{"formula": "hexagonal MgYAg(10-10) surface", "sg": "P-62m", "case": "13.1 Å thin film", "xc": "optB88-vdW", "remark": "doubtful: it includes the strain energy of another functional's geometry", "surface energy [J/m2]": 1.37}
{"formula": "LaY", "sg": "R3m", "case": "(11-20) surface, 7.4 Å film", "xc": "PET-OMAD-S (machine-learned potential)", "surface energy [J/m2]": 0.77}
{"formula": "orthorhombic chromium monoboride(001) surface", "case": "10.1 Å thin film", "xc": "CHGNet 0.3.0 (machine-learned potential)", "surface energy [J/m2]": 2.23}
{"formula": "monoclinic AlTaO4 (aluminum tantalate)", "sg": "C2/m", "case": "(001) face, 18.5 Å thin film", "xc": "PBE", "remark": "doubtful: it includes the strain energy of another functional's geometry", "surface energy [J/m2]": 0.71}
{"formula": "Pd2BiSb", "sg": "P-6m2", "case": "(11-20) surface, 6.3 Å film", "xc": "PBE", "surface energy [J/m2]": 0.73}
{"formula": "trigonal Hf2P2S(11-20) surface", "sg": "P-3m1", "case": "3.8 Å thin film", "xc": "PET-OMat-S+D3(BJ) (machine-learned potential)", "surface energy [J/m2]": 0.92}
{"formula": "trigonal CdHgSeTe(11-20) surface", "sg": "P3m1", "case": "6.6 Å thin film", "xc": "PET-OMat-S (machine-learned potential)", "surface energy [J/m2]": 0.13}
{"formula": "tetragonal YScN2(110) surface", "sg": "P4/mmm", "case": "9.4 Å thin film", "xc": "PET-OMAD-S (machine-learned potential)", "surface energy [J/m2]": 1.06}
{"formula": "tetragonal FeGa3 (iron trigallide)", "sg": "P4_2/mnm", "case": "(001) face, 6.6 Å thin film", "xc": "PET-OMat-S (machine-learned potential)", "surface energy [J/m2]": 1.48}
{"formula": "CdZnSeTe", "sg": "R3m", "case": "(11-20) surface, 19.7 Å film", "xc": "Stillinger-Weber (force field)", "surface energy [J/m2]": 0.75}
{"formula": "MnTe2", "sg": "Pa-3", "case": "(001) surface, 13.4 Å film", "xc": "PET-OMat-S (machine-learned potential)", "surface energy [J/m2]": 0.51}
{"formula": "orthorhombic BaSrSi4(110) surface", "sg": "C222_1", "case": "20.0 Å thin film", "xc": "PBE", "surface energy [J/m2]": 0.80}
{"formula": "monoclinic AuCu3Sn4(010) surface", "sg": "C2/m", "case": "8.4 Å thin film", "xc": "PET-OMat-S (machine-learned potential)", "surface energy [J/m2]": 0.74}
{"formula": "Rb2Pd3Se4", "sg": "Fddd", "case": "(010) surface, 5.7 Å film", "xc": "PBE", "surface energy [J/m2]": 0.59}
{"formula": "c-boron arsenide(110) surface", "case": "10.1 Å thin film", "xc": "LAK", "remark": "doubtful: it includes the strain energy of another functional's geometry", "surface energy [J/m2]": 1.61}
{"formula": "TaNi3", "sg": "Pmmn", "case": "(100) surface, 8.5 Å film", "xc": "LDA", "remark": "doubtful: it includes the strain energy of another functional's geometry", "surface energy [J/m2]": 2.72}